Calculated properties

MgIn₂Se₄ (magnesium indium selenide) in P4̄2m, Va_Mg× center, 28 atoms per supercell | PBEsol+SOC | net spin moment of the cell 1.986 μB | largest spin moment on one atom 0.280 μB | largest orbital moment on one atom, in size 0.008 μB